DFT results

compound; space group; method; states at the Fermi level per eV per atom of its element (Hf 5d); states at the Fermi level per eV per atom of its element (Rh 4d); states at the Fermi level per eV per atom of its element (Sn 5s); states at the Fermi level per eV per atom of its element (Sn 5p)
Hf4Rh7Sn6; Im-3m, #229; r2SCAN; 0.60; 0.50; 0.055; 0.10